Computed values

At the hybrid DFT (HSE06) level, PaInNa$_2$Te$_4$ in P2/m, #10 shows a calculated band gap of 0.00 eV.
At the DFT (r2SCAN) level, Pt3Sn2Ge2 in C2/m shows a spectral width of the indefinite-permittivity range of 0.00 eV and a mean imaginary dielectric constant ε₂ due to interband transitions at wavelengths of 800 to 2500 nm of 33.